First-principles data

| Formula | Space group | System | Method | Remark | Result |
|---|---|---|---|---|---|
| Cu3Pt | I4/mmm | - | r2SCAN meta-GGA | - | field gradient Vzz (Pt) 2.28 ×10²¹ V/m²; field gradient's asymmetry (Pt) 0.00 |
| arsenopyrite-type RhP2 | P21/c | O on P's site, site 4e at 0.34 0.62 0.13 | DD-RSH-CAM | - | transition level above valence band (+1/0) 0.19 eV; transition level below conduction band (+1/0) 0.36 eV |
| Zn (0001)/LiGaO2 (100) interface | - | - | r²SCAN+rVV10 | this method failed a lab check: a work of adhesion's change between two substrates | work of separation 0.50 J/m²; work of adhesion (at most twice the metal's surface energy) 0.50 J/m²; contact angle 104 degrees |
| TiCo2Pt | P4/mmm | - | r2SCAN meta-GGA | - | spin wave stiffness 866 meV Å²; exchange stiffness 12 pJ/m |